hexafluoroacetylacetone (enol) adsorbed on aminated monoclinic HfO2(001), with 3.8 bridging NH2 and 3.8 bridging OH per nm², coverage 0.95 per nm², reacted: split into C5HO2F6 (on Hf) and H (on O), 1 O-H bond opened by ωB97M-V//r²SCAN+rVV10 (remark: not checked against measurements; the surface is metastable, as it has a lower form; other products may be lower) -> adsorption energy with surface reaction, referenced to the gas-phase molecule (exothermic negative) -1.55 eV
NH₂ on 1 ML H-capped Ge(110) (one H atop each top Ge), coverage 0.74 per nm², reacted: NH3 (with H from the surface, unbound) by HSE06-D3//r²SCAN+rVV10 (remark: not checked against measurements; other products may be lower) -> adsorption energy with surface reaction, referenced to the gas-phase molecule (exothermic negative) -1.91 eV